Computed values

WTiSi2 in Imm2, -0.5% uniaxial strain along [001]; PBEsol; lattice parameter a: 3.089 Å; unit-cell parameter b: 7.853 Å; lattice constant c: 4.745 Å; crystal density: 8.305 g cm⁻³; average nearest-neighbor distance: 2.566 Å; minimum first-shell distance around W: 2.563 Å
monoclinic Sc2Al3BN6 in Cm; r2SCAN; electron effective mass m*: 1.37 m_e
hexagonal Be2TaVC2 in P-6m2, +0.75% (10-10) biaxial strain; PBEsol; lattice constant c: 6.309 Å; crystal density: 8.771 g cm⁻³; average nearest-neighbor distance: 1.963 Å; minimum first-shell distance around V: 2.298 Å; distance from V to its farthest first-shell neighbor: 2.382 Å; strain component in the direction normal to (10-10): -0.462 %
tetragonal GaPO4 in I-4, +3.6% axial strain in the [110] direction; MACE-MPA-0 (machine-learned potential); strain energy per atom: 2.342 meV atom⁻¹; axial stress under uniaxial loading (tensile positive): 1.341 GPa
hexagonal SbNbP2Cl2 in P-6m2, under 2 GPa pressure; LDA; density of states within about 0.2 eV of the Fermi energy: 0.516 states/eV per atom
tetragonal HoOs2Pb2 in I4/mmm, lattice parameters set to HoOs2Sn2 values; PBEsol; calculated energy band gap: 0.00 eV
tetragonal Ti4Co5Pt in P4/mmm; SevenNet-l3i5 (machine-learned potential); C44: 45.05 GPa; polycrystalline Poisson's ratio ν (Hill average): 0.398
trigonal Sr5Ni2V3O14 in P-3m1; r2SCAN; magnetic moment: 0.04 μ_B/atom
Sc2SSeTe in R3m; PBE+D3(BJ) (remark: doubtful: the result may have an error that comes from the set-up or the analysis); mean distance between the Sc site and its first-shell neighbors: 2.693 Å
monoclinic Ta3VN4O4 in Cm, -3% axial strain in the [010] direction; PBEsol; calculated energy band gap: 1.14 eV
Pt2CoCu9 in P4/mmm; EAM (force field); lowest zone-center optical phonon frequency (negative if imaginary): 71.74 cm⁻¹
rhombohedral FePtNi2 in R-3m; PET-OMat-S (machine-learned potential); ΔHf: -0.03 eV/atom